First-principles data

gas-phase formation of W(CH3O)2F4 and HF from W(CH3O)F5 and CH3OH by protonolysis by ωB97X-D3(BJ) → d(W-F) for the reacting bond of reactant 1 1.85 Å, Mayer's bond order for the reacting tungsten-fluorine bond in the first-listed reactant 1.04, Hirshfeld partial charge on the W atom of the first reactant 0.94 e, internuclear distance of the reacting H–O bond in the second reactant 0.96 Å, H–O Mayer bond order in the second reactant (reacting bond) 0.98
the aqueous cleavage of the Ge-Ge bond of Ge(OH)-Ge at a corner of a ten-atom cage cut from germanium and capped with H, as on a (111) face (a cluster model of germanium) by OH⁻, 3 further explicit waters, etchant at 1 mol/L, direct path with no adduct by r²SCAN-D4/SMD//B3LYP-D4 (remark: this method missed its lab check; ωB97M-V's barriers for Ge and SiGe are far above those from measured etch rates) → Gibbs free energy of activation ΔG‡ at 25 °C for the greatest climb from the reactants or any previously reached minimum 76.2 kJ/mol, decadic logarithm of the Eyring–Polanyi rate per bond in s⁻¹ at 25 °C with etchant at 1 mol dm⁻³ -0.6
wz-AlN:Zn,Ge with 12.5% Zn and 12.5% Ge as percentages of all cation sites, zero external stress, single Al36Zn6Ge6N48 SQS cell, concerted ferroelectric switching via layered hexagonal geometry by HSE06 on r²SCAN+rVV10 geometries → calculated bandgap (at the transition state) 2.65 eV
SnS2 (P-3m1), 1T polytype, in shear on (0001) along [2-1-10], other stresses relaxed by rev-vdW-DF2 (remark: the indices depend on the axes' setting, which may be turned 180° about c from the usual one) → true (Cauchy) shear stress when sheared by 1.4% 0.14 GPa, true (Cauchy) shear stress when sheared by 3.5% 0.32 GPa, true (Cauchy) shear stress when sheared by 5.2% 0.43 GPa, true (Cauchy) shear stress when sheared by 6.1% 0.47 GPa, true (Cauchy) shear stress when sheared by 7% 0.49 GPa, true (Cauchy) shear stress when sheared by 8.2% 0.50 GPa
(-111) face of monoclinic-phase HfO2 hydroxylated to 2.3 terminal and 2.3 bridging OH nm⁻² with 2.3 coadsorbed H2O nm⁻², O atom (bonded to Ru; accepting an H bond from O) of intact adsorbed RuO4, θ = 0.76 nm⁻² by PBEsol ΔSCF on r²SCAN+rVV10 geometries (remark: not checked against measurements; a bond of the surface opens; less sure, as electrons probably drifted into a level that the hole pulls down) → O 1s binding energy minus that of O bonded to Ru in gaseous RuO4 -3.93 eV
amorphous SiO2 surface with 4.1 OH groups per nm², band of the antisymmetric Si-O stretch of O bonded to two Si (one mode per cell) at the reacting site before the step O-H* + O-SiMe2(NMe2)* → (O)2SiMe2* + HNMe2 (earlier: SiMe2(NMe2)2 binds at O-H and loses NMe2 as HNMe2), cell covering 1.5 square nanometres by rev-vdW-DF2 (remark: not checked against measurements; one small patch, and a learned potential made the glass) → infrared band strength per cell for out-of-plane polarisation 240 km/mol
hexagonal HfB2 (P6/mmm, No. 191), interstitial Ag (Ag_i) diffusion by optB86b-vdW on r²SCAN geometries (remark: not checked against measurements) → E_int − E_min, with E_int for the true interstitial and E_min for the lowest-energy form, on a host site 3.72 eV
reaction AlH3(N(CH3)3)* → AlH3* + N(CH3)3* on Al-terminated θ-CuAl2(001) precovered with 3.3 (Cp) per nm², 1.83 nm² of surface per periodic cell by rev-vdW-DF2 (remark: this method missed its lab check on clean surfaces' barriers; the barrier may be far too high, as the path may not begin at the reactant's lowest pose; the saddle has no imaginary mode on a rigid slab; the surface itself rearranges; the layer rearranges into a higher form than its reference, and a lower one may exist; the search may have missed a lower arrangement of the layer; the clean surface's cell may differ in width) → transition-state destabilisation relative to the clean surface, both energies referenced to the gas (positive = less stable) 0.92 eV
monoclinic InGaZnO4 (P2/m, No. 10), substitutional Mg on the Zn site complexed with substitutional Li on the Zn site (Mg_Zn–Li_Zn), row-ordered Ga/Zn, charge state +1, S = 1, approximately Cs symmetry by r²SCAN on HSE06 geometries → N↑ − N↓ summed over all Ga atoms -0.03 electrons, N↑ − N↓ summed over all In atoms -0.01 electrons, N↑ − N↓ summed over all Li atoms -0.01 electrons, N↑ − N↓ summed over all Mg atoms 0.00 electrons, N↑ − N↓ summed over all O atoms 2.02 electrons, N↑ − N↓ summed over all Zn atoms 0.03 electrons
the gas-phase dissociative ionization e⁻ + MgCp(SiH3) → Mg(SiH3) + Cp⁺ + 2 e⁻ by r²SCAN-D4//ωB97X-D3(BJ) (remark: not checked against measurements) → thermodynamic threshold energy at 0 K 11.69 eV
dissociation of adsorbed CCCH2O into adsorbed CH2CC and O on Ir(100) by r²SCAN+rVV10//rev-vdW-DF2 (remark: the same calculation in rev-vdW-DF2 missed its lab check) → activation energy from the adsorbed reactant 0.92 eV
silicon (100) surface (2×1) whose dimers each carry one hydrogen atom and one OH group, with all the groups on the same side of the row, Si atom (in SiH2; bonded to 2 H, and to 2 O of the surface) of the adsorbed product of the step O-H* + O-SiH2Cl* → (O)2SiH2* + HCl (earlier: SiH2Cl2 binds at O-H and loses Cl as HCl), θ = 0.85 nm⁻² by r²SCAN ΔSCF on r²SCAN+rVV10 geometries (remark: not checked against measurements; the surface is metastable, as it has a lower form; the product may have lower forms) → Si 2p3/2 core-level shift (CLS) referenced to Si with 2 H and 2 Cl neighbors in the free SiH2Cl2 molecule -2.45 eV, ΔE_initial(Si 2p3/2) relative to Si bonded to 2 H and 2 Cl in SiH2Cl2(g) -1.14 eV, final-state term of ΔE_B(Si 2p3/2) relative to Si coordinated to 2 H and 2 Cl in gaseous SiH2Cl2 -1.31 eV